Calculated properties

crystal; symmetry; system; theory; work function [eV]
ordered PtGa₀.₅Al₀.₅; #4; (100) surface; r2SCAN+rVV10; 4.7
CsRu4GaAl2Ge; P4/nmm; (001) surface; r2SCAN+rVV10; 2.1